According to HSE06, the Sc-B pair (Sc$_{Mg}$–B$_{Mg}$) in rock-salt magnesium oxide has a binding energy (positive if they attract) (B_Mg(+1) + Sc_Mg(+1) → B_Mg–Sc_Mg(+2)) of 0.11 eV, a binding energy (positive if they attract) (B_Mg(0) + Sc_Mg(+1) → B_Mg–Sc_Mg(+1)) of 0.45 eV, a binding energy (positive if they attract) (B_Mg(-1) + Sc_Mg(+1) → B_Mg–Sc_Mg(0)) of 0.90 eV and a binding energy (positive if they attract) (B_Mg(-1) + Sc_Mg(0) → B_Mg–Sc_Mg(-1)) of 1.30 eV.

At the r²SCAN level, a random alloy of Mg0.367Zn0.633SiAs2 (I-42d) shows a mixing energy of 8.7 meV/atom, an interaction parameter of 0.150 eV per shared site, a density of 4.27 g/cm³ and a volume above Vegard's law of 0.0 %.

According to HSE06, a F dopant on an O site (F$_{O}$) in orthorhombic BeZn$_{3}$O$_{4}$ (Pmn2$_{1}$, #31) (site at 0 0.12 0.61, multiplicity 2, Wyckoff letter a) has a transition level above valence band (+1/0) of 3.43 eV and a transition level below conduction band (+1/0) of 0.06 eV.

According to r²SCAN with HSE06 band edges, a Cl dopant on an O site (Cl$_{O}$) in monoclinic NaBS$_{2}$O$_{8}$ (P2/c, #13) (4g site at (0.16, 0.15, 0.99), under growth conditions most favorable to the defect) has a formation energy with Fermi level in mid gap of 2.64 eV.

At the r²SCAN with HSE06 band edges level, a vacancy on the C sublattice (V$_{C}$) in hexagonal AlScCO (P6$_{3}$mc, #186) (remark: further charges may be stable) shows a unpaired electrons (charge +2) of 0.00 and a unpaired electrons (charge +1) of 1.

According to HSE06, C on O's site in PtO2 (P63mc) (site 2b at 1/3 2/3 0.39) (remark: further charges may be stable) has a transition level above valence band (0/-1) of 2.16 eV and a transition level below conduction band (0/-1) of 0.89 eV.

At the HSE06 level, the H interstitial (H$_{i}$) in orthorhombic silver thioarsenate (Pmn2$_{1}$, #31) shows a transition level above valence band (+1/-1) of 1.11 eV and a transition level below conduction band (+1/-1) of 0.46 eV.

At the r²SCAN level, the (10$\bar{1}$0) face of hexagonal InCu$_{4}$Mn (P6$_{3}$mc, #186) (terminated by MnCuIn over 2 Cu) shows a tensile surface stress averaged over directions of 1.6 N/m.

At the HSE06 level, the (110) face of orthorhombic ordered Sn$_{0.5}$Ge$_{0.5}$O$_{2}$ (Cmmm, #65) (terminated by O over Sn, from the bulk band edges) shows an ionization energy of 9.4 eV.

According to r²SCAN+rVV10 with HSE06 band edges, F on S's site in InS (R3m) (site 3a at 0 0 0.29, in the growth that favours it most) (remark: further charges may be stable) has a formation energy with Fermi level at valence band top (charge +1) of 0.06 eV, a formation energy with Fermi level at valence band top (charge 0) of 1.37 eV and a formation energy with Fermi level at valence band top (charge -1) of 2.48 eV.

According to HSE06, the (100) surface of FeRh2S4 (Fd-3m) (ending in Fe over 2 S, from the bulk band edges) has an ionization energy of 6.4 eV.

According to r²SCAN, the (100) face of orthorhombic GaPdY (Pnma, #62) (terminated by half a plane of Y over Ga) has a work function of 3.4 eV.

At the r²SCAN level, the (100) face of orthorhombic FeHfSi (Pnma, #62) (terminated by Hf over half a plane of Hf and Fe and, on the other side, terminated by half a plane of Hf over Fe) shows a mean surface energy of 2.91 J/m² and a mean tensile surface stress averaged over directions of 1.6 N/m.

At the r²SCAN level, the (101) face of orthorhombic Ti$_{3}$B$_{4}$ (Immm, #71) (terminated by half a plane of B over Ti) shows a work function of 4.2 eV.

According to HSE06, the H-Zr pair (H$_{i}$–Zr$_{Si}$) in α-quartz silica (P3$_{2}$21, #154) has a transition level above valence band (+1/-1) of 4.91 eV and a transition level below conduction band (+1/-1) of 2.87 eV.

According to r²SCAN+rVV10, monoclinic AuAgBr$_{2}$Cl$_{2}$ (C2/c, #15) has a layer thickness between outermost nuclei of 3.30 Å, a layer spacing in the crystal of 5.70 Å and a shortest contact between layers of 3.43 Å.

According to r²SCAN, the (110) face of cubic Ru$_{3}$ZrC (Pm$\bar{3}$m, #221) (terminated by half a plane of Ru over ZrRuC) has a work function of 4.3 eV.

According to r²SCAN, the (001) face of tetragonal SnRh$_{2}$LaGe (P4/nmm, #129) (terminated by half a plane of La over Ge) has a work function of 2.5 eV.

At the r²SCAN with HSE06 band edges level, a Li dopant on a Mg site (Li$_{Mg}$) in orthorhombic MgCa$_{4}$Si$_{2}$N$_{6}$ (Fddd, #70) (remark: further charges may be stable) shows a transition level above valence band (0/-1) of 0.58 eV and a transition level below conduction band (0/-1) of 3.06 eV.

At the r²SCAN+rVV10 level, GaOF (Pmmn) shows a layer spacing in the crystal of 5.65 Å and a shortest contact between layers of 2.81 Å.

According to r²SCAN, the F-Al pair (F$_{i}$–Al$_{Ga}$) in monoclinic IGZO (P2/m, #10) (ordered alloy phase) (remark: Al_Ga–F_i(+1) can rearrange into a lower defect; Al_Ga–F_i can rearrange into a lower defect) has a transition level above valence band (+2/+1) of -0.44 eV and a transition level above valence band (+1/0) of -0.16 eV.

According to r²SCAN, the (001) face of orthorhombic AlCr$_{2}$VB$_{4}$ (Pmmm, #47) (terminated by Cr over B) has a work function of 4.1 eV.

At the r²SCAN level, the random-alloy phase of Ba$_{2}$YRu$_{0.5}$Ir$_{0.5}$O$_{6}$ (Fm$\bar{3}$m, #225) shows a mean sizes of spin moments in atomic spheres (Ir) of 0.80 μB, a mean sizes of spin moments in atomic spheres (Ru) of 1.55 μB and a mean sizes of spin moments in atomic spheres (O) of 0.10 μB.

At the r²SCAN level, cubic SrHfO3 (Pm-3m) shows an energy of formation of -3.6 eV/atom. Experiment gives SrHfO3 (monoclinic) a formation enthalpy of -3.787 eV/atom.

According to r²SCAN with HSE06 band edges, O vacancy in K6Si2O7 (P21/c) (site 4e at 0.43 0.66 0.63) (remark: further charges may be stable) has an emission width at 300 K (hole capture at charge 0) of 0.72 eV.

At the r²SCAN with HSE06 band edges level, a vacancy on the O sublattice (V$_{O}$) in triclinic magnesium pyroborate (Wyckoff 2i, at 0.06 0.86 0.3 in direct coordinates) shows a zero phonon line (electron capture at charge +2) of 3.66 eV, a relaxation energy (electron capture at charge +2) of 2.46 eV, a mean phonon energy (electron capture at charge +2) of 51 meV, a lower bound on the Huang Rhys factor (electron capture at charge +2) of 48.1, a classical barrier to nonradiative capture (electron capture at charge +2) of 0.14 eV and an emission peak if radiative (electron capture at charge +2) of 1.19 eV.

At the HSE06 level, an O self-interstitial (O$_{i}$) in orthorhombic barium digermanate (Cmce, #64) (remark: further charges may be stable) shows a transition level above valence band (0/-2) of 2.32 eV and a transition level below conduction band (0/-2) of 1.59 eV.

According to HSE06, the Ti-Si pair (Ti$_{Hf}$–Si$_{Hf}$) in tetragonal hafnium silicate (I4$_{1}$/amd, #141) has a transition level above valence band (+1/0) of 0.69 eV, a transition level below conduction band (+1/0) of 6.55 eV, a transition level above valence band (0/-1) of 3.64 eV, a transition level below conduction band (0/-1) of 3.60 eV, a transition level above valence band (-1/-2) of 5.48 eV and a transition level below conduction band (-1/-2) of 1.76 eV.

At the PBE0 level, the Ca-C pair (Ca$_{Al}$–C$_{Al}$) in sapphire (aluminum oxide) (remark: the host may rearrange around C_Al(-2)) shows a binding energy (positive if they attract) (C_Al(-2) + Ca_Al(-1) → C_Al–Ca_Al(-3)) of 0.15 eV.

According to r²SCAN with HSE06 band edges, a Pm dopant on a Ge site (Pm$_{Ge}$) in chalcopyrite BeGeP$_{2}$ has an emission width at 300 K (electron capture at charge 0) of 0.33 eV.

At the HSE06 level, the vacancy-Ta pair (V$_{Hf}$–Ta$_{Hf}$) in monoclinic ordered Hf$_{0.5}$Zr$_{0.5}$O$_{2}$ (Pc, #7) (ordered alloy phase) (remark: the host may rearrange around Ta_Hf–v_Hf(0); v_Hf(0) can rearrange into a lower defect; the host may rearrange around v_Hf(0); v_Hf can rearrange into a lower defect) shows a binding energy (positive if they attract) (between neutral defects) of 3.49 eV.

According to r²SCAN, the (001) surface of Ba2CuSi2O7 (P-421m) (ending in 2 Ba over 2 O) has a surface energy of 0.9 J/m2.